compound; space group; lab value; functional; result
monoclinic SrPbI4; P2/m, #10; -; r2SCAN+rVV10; "hole density-of-states effective mass 2.6 mₑ; Nv at 300 K 1.1e+20 cm⁻³; VB1–VB2 splitting 0.31 eV"
rhombohedral Ce7BBr12; R-3, #148; -; r2SCAN+U; "Br 4p orbital occupancy per atom 5.3; Br 4p-band center vs. VBM (occupied states) -4.94 eV"
orthorhombic Np2O(PO4)2; Cmce, #64; -; r2SCAN+U; "closest P–O contact distance 1.51 Å; closest Np–O contact distance 2.08 Å"
orthorhombic germanium disulfide; -; GeS2 (phase not stated): formation enthalpy = -125.4 kJ/mol (298 K); r2SCAN+rVV10; formation enthalpy -0.4 eV/atom
trigonal V2MoSe2S4; P3m1, #156; -; r2SCAN+rVV10; mass density 4.64 g/cm^3
orthorhombic CsSr4(BO3)3; Ama2, #40; -; r2SCAN + spin-orbit coupling; "spin-splitting energy ΔE (VB) 0.00 meV; CB spin splitting 0.00 meV"
monoclinic SrU2S5; P21/c, #14; -; r²SCAN; "hole effective mass along a* 3.1 mₑ; effective hole mass parallel to b 14 mₑ; effective hole mass along the crystallographic c axis 42 mₑ"
trigonal Ca6N3HBr2; P-3m1, #164; -; r²SCAN; "N 2p orbital occupancy per atom 4.9; N 2p-band center vs. VBM (occupied states) -0.38 eV; H 1s orbital occupancy per atom 1.6; H 1s-band center vs. VBM (occupied states) -3.00 eV; Br 4p orbital occupancy per atom 5.7; Br 4p-band center vs. VBM (occupied states) -3.91 eV"
Co2(AsO4)(OH); Pnnm; -; r2SCAN+U; bulk modulus B0 91 GPa
monoclinic Bi2MgVO6; P21/c, #14; -; r2SCAN+U; "mean Bader basin volume V_Bader of Bi 16.9 Å³; mean Bader basin volume V_Bader of Mg 4.6 Å³; mean Bader basin volume V_Bader of V 6.8 Å³; mean Bader basin volume V_Bader of O 12.6 Å³"
tetragonal SrPtSn2Si; I4mm, #107; -; r²SCAN; electronic density of states N(EF) with SO coupling 0.27 per eV per atom
cubic Sc4P3S; Pm-3m, #221; -; r²SCAN; "real part of the dielectric function at 633 nm 6.9; optical dielectric constant (imaginary part, 633 nm) 8.2"